A surface W atom (bonded to 10 W, and to 2 C of the adsorbate; 0.1 Å above the adsorbate-free surface's top heavy atom) beside intact adsorbed ZrCp(NMe2)3 on clean W(110) (surface coverage 0.88 nm⁻²) was studied in RPBE ΔSCF on r²SCAN+rVV10 geometries (remark: its lab check passed, but had no case like this; partly dissociated, with a bond stretched by over 18%), where its core-level W 4f7/2 binding energy (from the Fermi level, calibrated to one measured line) equals 31.33 eV and its core-level W 4f7/2 binding-energy shift (relative to the substrate's own line) equals -0.06 eV.